Computed values

## YCuS2 in P3m1
DFT (r2SCAN) results
computed minimum direct band gap: 2.251 eV

## BePb₅S₄Te₂ in P3m1, #156
HSEsol results
computed Eg: 1.10 eV

## BiSbSe₃ in P2₁/m, #11
HSE12s results
computed Eg: 0.88 eV

## GdOCl in P4/nmm, #129, uniaxial strain ∥ [001]: -3%
GAM results
largest on-site spin moment: 6.742 Bohr magnetons
strain energy per atom: 2.557 meV atom⁻¹
uniaxial stress σ (positive in tension): -1.308 GPa